Computed values

At the rev-vdW-DF2 level, the elementary step cyclo[C(CF3)CHC(CF3)OSiHO]* → SiHOC(CF3)(CHC(CF3)(O))* on the Ir(111) surface shows a r(Si···O) of the scissile bond in the transition structure of 2.45 Å, a ν‡ (magnitude of the imaginary frequency, fixed slab) of 40 cm^-1, a net adsorbate charge at the transition state from Bader analysis of 0.16 e and a ZPE difference between transition state and initial state of -0.04 eV.